With r2SCAN, we obtain for Bi1 Pd7 (space group Fm-3m, cubic) a mean Bader charge (Pd) of -0.11 e and a mean Bader charge (Bi) of 0.79 e.